HSE06 predicts that Cu on B's site in cubic BAs [F-43m] (in its lowest form at each charge) (remark: it may have changed its form; not checked against measurements) has a transition level above the valence band top at -1% strain under uniaxial stress along [110] in the most favourable orientation (-1/-2) of 0.999 eV.